monoclinic InSe (#12) | PBE+D3 (remark: doubtful: it relaxed to a cell whose proportions differ from the given one's by over 8%) | lowest optical phonon at the zone centre (negative if imaginary): 55.98 cm⁻¹
tetragonal Ca₂TiRuO₆ (calcium titanium ruthenium oxide) (#123) | MACE-MPA-0 (machine-learned potential) | lowest optical phonon at the zone centre (negative if imaginary): -94.10 cm⁻¹
tetragonal GaSr₂VO₆ (gallium strontium vanadium oxide) (#123) | PET-MAD-S 1.6 (machine-learned potential) | lowest optical phonon at the zone centre (negative if imaginary): -339.2 cm⁻¹
rhombohedral AlGaO₃ (aluminum gallium oxide) (#155) | SevenNet-l3i5 (machine-learned potential) | lowest optical phonon at the zone centre (negative if imaginary): 175.5 cm⁻¹